Calculated properties

formula  system  functional  remark  log10(k∞,max/s⁻¹) at 200 °C  log10(k∞,max/s⁻¹) at 300 °C  log10(k∞,max/s⁻¹) at 400 °C
gas-phase reaction TaCl4(OtBu) → TaCl3(OtBu) + Cl  -  a collision-limit estimate on ωB97M-V//PBE0-D3(BJ)  not checked against measurements  -23.4  -16.2  -11.2
gas-phase reaction MoF5(NMe2) → MoF5 + NMe2  -  a collision-limit estimate on r²SCAN-D4//PBE0-D3(BJ)  not checked against measurements  -4.5  -0.2  2.8
gas-phase reaction ZrEt3 → ZrEt2 + Et  -  a collision-limit estimate on r²SCAN-D4//PBE0-D3(BJ)  not checked against measurements; a ground state's spin is unsure  -8.9  -4.1  -0.8
gas-phase reaction ReCp(CO)3 → ReCp(CO)2 + CO  -  a collision-limit estimate on PBE0-D3(BJ)  not checked against measurements  -15.8  -10.0  -5.8
gas-phase reaction Co(MeCp)(C4H6) → Co(C4H6) + MeCp  C4H6: butadiene  a collision-limit estimate on PBE0-D3(BJ)  not checked against measurements; a ground state's spin is unsure  -17.7  -10.8  -6.0
gas-phase reaction W(C2H4)(CO)5 → W(C2H4)(CO)4 + CO  -  a collision-limit estimate on ωB97M-V//PBE0-D3(BJ)  not checked against measurements  1.7  4.5  6.6
gas-phase reaction LaCl3 → LaCl2 + Cl  -  a collision-limit estimate on ωB97M(2)//PBE0-D3(BJ)  not checked against measurements  -40.1  -30.2  -23.2
the gas-phase reaction [Mg(OiPr)2]2 → 2 Mg(OiPr)2  -  a collision-limit estimate on ωB97M-V//PBE0-D3(BJ)  not checked against measurements  -11.3  -5.6  -1.7
gas-phase reaction SiF3(OtBu) → SiF3 + OtBu  -  a collision-limit estimate on PBE0-D3(BJ)  not checked against measurements  -36.4  -26.7  -19.8
the gas-phase reaction Si(NMe2)3(hmds) → Si(NMe2)3 + hmds  hmds: bis(trimethylsilyl)amido  a collision-limit estimate on PBE0-D3(BJ)  not checked against measurements  -26.7  -18.0  -12.0
the gas-phase reaction Ti(OMe)3(OSiMe3) → Ti(OMe)3 + OSiMe3  -  a collision-limit estimate on ωB97M-V//PBE0-D3(BJ)  not checked against measurements; unsure, as CCSD(T) disagrees  -29.0  -20.3  -14.1
gas-phase reaction SiH2Br2 → SiHBr2 + H  -  a collision-limit estimate on ωB97M(2)//PBE0-D3(BJ)  not checked against measurements  -24.6  -17.3  -12.1
gas-phase reaction GaEt → Ga + Et  -  a collision-limit estimate on r²SCAN-D4//PBE0-D3(BJ)  not checked against measurements  -7.3  -3.1  -0.2
the gas-phase reaction [AgMe]2 → 2 AgMe  -  a collision-limit estimate on ωB97M(2)//PBE0-D3(BJ)  not checked against measurements  6.3  7.9  9.1
gas-phase reaction AlMe2(NMe2) → AlMe(NMe2) + Me  -  a collision-limit estimate on ωB97M(2)//PBE0-D3(BJ)  not checked against measurements  -20.9  -14.0  -9.2
gas-phase reaction [Be(NEtMe)2]2 → 2 Be(NEtMe)2  -  a collision-limit estimate on ωB97M-V//PBE0-D3(BJ)  not checked against measurements  -2.8  1.4  4.3
gas-phase reaction TiF2(OH)2 → TiF(OH)2 + F  -  a collision-limit estimate on PBE0-D3(BJ)  not checked against measurements  -43.4  -32.9  -25.5
gas-phase reaction PH2(tBu) → PH(tBu) + H  -  a collision-limit estimate on PBE0-D3(BJ)  not checked against measurements  -19.4  -13.0  -8.6
the gas-phase reaction Ti(MeCp)Cl3 → Ti(MeCp)Cl2 + Cl  -  a collision-limit estimate on ωB97M-V//PBE0-D3(BJ)  not checked against measurements  -19.2  -12.8  -8.4
gas-phase reaction Ir(acac)(C4H6) → Ir(acac) + butadiene  C4H6: butadiene, acac: acetylacetonato  a collision-limit estimate on PBE0-D3(BJ)  not checked against measurements  -25.3  -17.4  -11.8
gas-phase reaction SnCl(NMe2)3 → SnCl(NMe2)2 + NMe2  -  a collision-limit estimate on PBE0-D3(BJ)  not checked against measurements  -2.0  2.0  4.8
the gas-phase reaction B(nPr)3 → B(nPr)2 + nPr  -  a collision-limit estimate on CCSD(T)//PBE0-D3(BJ)  not checked against measurements  -25.0  -17.1  -11.4
gas-phase reaction InMe2(SH) → InMe2 + SH  -  a collision-limit estimate on ωB97M(2)//PBE0-D3(BJ)  not checked against measurements  -19.7  -13.2  -8.7
gas-phase reaction WBr4 → WBr3 + Br  -  a collision-limit estimate on CCSD(T)//PBE0-D3(BJ)  not checked against measurements  -16.8  -10.9  -6.7